Computed values

| formula | symmetry | functional | E_f [eV per atom] |
|---|---|---|---|
| MoMn3B4 | Pmm2 | r2SCAN | -0.5 |
| Ba8P5Br | I-4 | r2SCAN+rVV10 | -1.5 |
| LaRhAl6 | P4/mmm | r2SCAN | -0.6 |
| Sr2MnSbO6 | I4/m | r2SCAN+U | -2.5 |